| Compound | Symmetry | Theory | Result | lab value |
|---|---|---|---|---|
| Y7Cu3Te12 | No. 1 | r2SCAN+rVV10 | Y 4d electron count per atom (filled states) 1.9; Cu 3d electron count per atom (filled states) 9.8; band center ε_3d − E_VBM of occupied Cu states -2.50 eV; Te 5s electron count per atom (filled states) 1.7; band center ε_5s − E_VBM of occupied Te states -11.02 eV; Te 5p electron count per atom (filled states) 4.6 | - |
| Sc3Ni8Ga | R3m | DFT (r2SCAN) | Ga 4p electron count per atom (filled states) 2.6; band center ε_4p − EF of occupied Ga states -3.82 eV | - |
| ScTaPt4 | No. 12 | DFT (r2SCAN) | interband imaginary permittivity ε″ at 0.5 eV 54; interband imaginary permittivity ε″ at 0.75 eV 43; interband imaginary permittivity ε″ at 1 eV 30; interband imaginary permittivity ε″ at 1.25 eV 20; interband imaginary permittivity ε″ at 1.5 eV 19; interband imaginary permittivity ε″ at 2 eV 16 | - |
| MgSn(SO4)3 | No. 161 | DFT (r2SCAN) | mass density 3.03 g/cc | MgSn(SO4)3 (rhombohedral): density = 3.2 g/cm³ |
| Mg2IrZn | Cmcm | DFT (r2SCAN) | CIELAB lightness 77; CIELAB a* -2; CIELAB b* 3; CIELAB chroma 3 | - |
| Y2VIr4Si3 | No. 115 | DFT (r2SCAN) | saturation magnetization 0.087 T; spin polarisation at the Fermi level 2 % | - |
| KYMnSe3 | No. 63 | r2SCAN+rVV10 | volume 27.3 Å^3/atom | - |
| La2CoPtC | No. 123 | DFT (r2SCAN) | total magnetic moment per atom 0.00 μ_B/atom | - |